At the r2SCAN level, LaIn3 (111) (Pm-3m, no. 221) shows a work function of 3.6 eV.
According to r2SCAN, TiPtAu (111) (P4/nmm, no. 129) has a work function of 4.3 eV.
At the r2SCAN level, SrPt2Sb2 (112) (P4/nmm, no. 129) shows a work function of 4.0 eV.
According to r2SCAN+rVV10, the (110) surface of LaBi2 (I4/mmm) has a work function of 3.9 eV.
According to PBE, ThNi (10-1) (P2_1/m, no. 11) (NM calculation) has a work function of 3.0 eV.
At the PBE level, BaPtGe (210) (P2_13, no. 198) shows a work function of 3.1 eV.
According to PBE, Y2Os (110) (I4/mcm, no. 140) has a work function of 2.8 eV.
According to r2SCAN+rVV10, the (10-1) surface of SrMo2N3 (C2/m) has a work function of 2.9 eV.
At the PBE level, YMgNi (111) (Cmcm, no. 63) (NM calculation) shows a work function of 3.5 eV.
According to r2SCAN, BaThSc2Si2 (001) (P4/nmm, no. 129) has a work function of 2.2 eV.
According to r2SCAN+rVV10, AcIr3B (100) (Pm-3m, no. 221) has a work function of 2.7 eV.
At the r2SCAN+rVV10 level, the (211) surface of CsCl-type CaPd (Pm-3m) shows a work function of 3.0 eV.
According to PBE, CaF2-type PtIn2 (111) has a work function of 4.1 eV.
At the r2SCAN level, PdPtCu (01-12) (P-3m1, no. 164) shows a work function of 5.3 eV.
According to r2SCAN, Sr2Pd2Cd (001) (Immm, no. 71) has a work function of 2.2 eV.
According to r2SCAN+rVV10, the (101) surface of CaPd2Ge2 (I4/mmm) has a work function of 3.4 eV.